compound  system  theory  remark  result
CF2 adsorbed on hydroxylated monoclinic HfO2(001), with 7.6 bridging OH per nm²  coverage 0.95 per nm², intact  r2SCAN+rVV10  at best metastable, as a reacted form is lower in r2SCAN+rVV10  deformation energy of the surface 1.04 eV; adsorbate preparation energy 0.28 eV; interaction term of the adsorption energy, with adsorbate and surface in their deformed geometries -2.85 eV; change in nonlocal dispersion energy on adsorption -0.22 eV; ΔE_ZPE on adsorption 0.10 eV; highest adsorbate harmonic frequency 1081 cm^-1
bis(1-dimethylamino-2-methyl-2-propoxo)germanium adsorbed on hydroxylated α-Al2O3(0001), with 15.3 bridging OH per nm²  non-dissociative adsorption, θ = 0.73 nm⁻²  r2SCAN+rVV10  -  deformation energy of the surface 0.09 eV; adsorbate preparation energy 0.40 eV; interaction term of the adsorption energy, with adsorbate and surface in their deformed geometries -1.70 eV; change in nonlocal dispersion energy on adsorption -0.83 eV
SiCl4 on α-quartz SiO2(0001) with 9.7 geminal silanols per nm²  non-dissociative adsorption, θ = 0.70 nm⁻²  r2SCAN+rVV10  -  deformation energy of the surface 0.00 eV; adsorbate preparation energy 0.00 eV; interaction term of the adsorption energy, with adsorbate and surface in their deformed geometries -0.37 eV; change in nonlocal dispersion energy on adsorption -0.27 eV; ΔE_ZPE on adsorption 0.01 eV; highest adsorbate harmonic frequency 611 cm^-1
atomic fluorine on hydrogen-terminated silicon (110) with one hydrogen per top-layer silicon atom  surface coverage 0.80 /nm²  r2SCAN+rVV10  a bond of the surface opens  deformation energy of the surface 2.18 eV; interaction term of the adsorption energy, with adsorbate and surface in their deformed geometries -5.58 eV; change in nonlocal dispersion energy on adsorption -0.03 eV; ΔE_ZPE on adsorption 0.06 eV; highest adsorbate harmonic frequency 828 cm^-1
adsorbed W(CO)6 on the O-terminated TiN(111) surface, where O fully occupies the next N layer and every third O carries one H  non-dissociative adsorption, θ = 1.08 nm⁻²  r2SCAN+rVV10  an idealized termination  deformation energy of the surface 0.01 eV; adsorbate preparation energy 0.01 eV; interaction term of the adsorption energy, with adsorbate and surface in their deformed geometries -0.54 eV; change in nonlocal dispersion energy on adsorption -0.32 eV